DFT results

Calculations on the (100) surface of Ir4CuGa3 (space group I4/mmm) (10.6 Å film) with r2SCAN yield a DOS within ~0.2 eV of E_F of 0.501 states/eV per atom.

With PBEsol+SOC, we obtain for Ce2Ni2Sn (space group No. 71) a DOS within ~0.2 eV of E_F of 2.295 states/eV per atom, a highest spin magnetic moment among all atomic sites of 0.241 μB and a max. abs. orbital moment on a single atom of 0.162 μB.

Calculations on a slab model of the (100) surface of NbPd (around 9 Å in thickness, indices relative to the ordered structure's axes, outermost Nb exchanged for Hf) with r2SCAN yield a DOS within ~0.2 eV of E_F of 0.673 states/eV per atom.

With vdW-DF2, we obtain for the (0001) surface of Mn (space group No. 194) (t_film = 9.9 Å) a DOS within ~0.2 eV of E_F of 1.157 states/eV per atom.

Calculations on Mo2VSe5Te (space group No. 8) with LDA yield a DOS within ~0.2 eV of E_F of 0.404 states/eV per atom, a spin polarization near the Fermi level of -5.31 % and a highest spin magnetic moment among all atomic sites of 0.565 μB.

With r²SCAN+D3(BJ), we obtain for the (10-10) surface of Zn2Al7 (space group No. 162) (t_film = 4.2 Å) a DOS within ~0.2 eV of E_F of 0.372 states/eV per atom.

Calculations on a (110) film of Ti3RhPt2 (about 8 Å thick ({110} on the underlying tetragonal axes)) with optPBE-vdW yield a DOS within ~0.2 eV of E_F of 1.389 states/eV per atom.

With N12, we obtain for ordered Cs1.5Rb1.5Bi (space group No. 156) a DOS within ~0.2 eV of E_F of 0.641 states/eV per atom.

With LDA, we obtain for the (100) surface of RuPtNi2 (space group No. 119) (t_film = 7.3 Å) a DOS within ~0.2 eV of E_F of 1.688 states/eV per atom.

With r2SCAN, we obtain for the (001) surface of ZrTiN2 (space group I41/amd) (6.6 Å film) a DOS within ~0.2 eV of E_F of 0.435 states/eV per atom.

Calculations on the (11-20) surface of LaPdCuGa (space group R3m) (6.5 Å film) with PBEsol yield a DOS within ~0.2 eV of E_F of 0.731 states/eV per atom.

Calculations on the (010) surface of CaAgGe2 (space group No. 11) (t_film = 4.2 Å) with LDA yield a DOS within ~0.2 eV of E_F of 0.763 states/eV per atom.